r2SCAN+U+rVV10 gives CrVI3Cl (C2/c) a mass density of 4.69 g/cc.
r2SCAN+rVV10 predicts that Zr2CCl2 (P-3m1) has a mass density of 4.82 g/cc, an energy above the lowest-energy combination of other phases of -129 meV atom⁻¹, a cohesive energy of 6.25 eV per atom and a Fermi-level density of states of 0.28 per eV per atom.
PBEsol predicts that A15 Zr3Sn (Pm-3n) has a mass density of 7.56 g/cc and a Fermi-level density of states of 1.54 per eV per atom.
r²SCAN predicts that CsBeF3 (Pnma) has a mass density of 3.62 g/cc, an energy above the lowest-energy combination of other phases of -1 meV atom⁻¹ and a cohesive energy of 4.81 eV per atom.
r²SCAN predicts that NaGa2H7 (R-3c) has a mass density of 1.76 g/cc, an energy above the lowest-energy combination of other phases of 54 meV atom⁻¹ and a cohesive energy of 2.36 eV per atom.
r²SCAN gives YCuGeH (P-3m1) a mass density of 6.37 g/cc, a cohesive energy of 4.17 eV per atom and a Fermi-level density of states of 0.28 per eV per atom.
PBE predicts that TaPt2 (Cmcm) has a mass density of 19.25 g/cc, an energy above the lowest-energy combination of other phases of -61 meV atom⁻¹, a cohesive energy of 7.16 eV per atom and a Fermi-level density of states of 0.39 per eV per atom.
r²SCAN gives RbLi5Se3 (P-3m1) a mass density of 2.98 g/cc, an energy above the lowest-energy combination of other phases of 92 meV atom⁻¹ and a cohesive energy of 3.12 eV per atom.
r²SCAN gives Ca2Ir3Al (P63/mmc) a mass density of 10.68 g/cc, an energy above the lowest-energy combination of other phases of -4 meV atom⁻¹ and a Fermi-level density of states of 0.53 per eV per atom.
r²SCAN gives CeNbO4 (C2/c) a mass density of 6.03 g/cc, an energy above the lowest-energy combination of other phases of -74 meV atom⁻¹ and a cohesive energy of 7.01 eV per atom.
r²SCAN predicts that Na6MnCl8 (Fm-3m) has a mass density of 2.27 g/cc, an energy above the lowest-energy combination of other phases of -4 meV atom⁻¹ and a cohesive energy of 3.35 eV per atom.
r2SCAN+rVV10 predicts that Mg3Ge2O5(OH)4 (P31m) has a mass density of 3.26 g/cc, an energy above the lowest-energy combination of other phases of -9 meV atom⁻¹ and a cohesive energy of 4.75 eV per atom.